First-principles data

alpha-cristobalite SiO$_2$ (101) surface carrying 4.9 × 10¹⁴ single silanols/cm², band of the C-C stretch of CH3 bonded to C (mixed with the rock of CH3 bonded to C; skeletal bend at C bonded to three C and N; the highest in wavenumber of 3 such; 4 modes per cell) at the reacting site after the step O-H* + Mo(NtBu)2(NMe2)2 → O-Mo(NtBu)2(NMe2)* + HNMe2, 1.6 nm² per periodic cell by r2SCAN+rVV10 (remark: such values missed their lab check in r2SCAN+rVV10; the product may have lower forms) → min. harmonic freq. in the band 1228 cm⁻¹, ω$_{harm}$ (highest mode of the band) 1241 cm⁻¹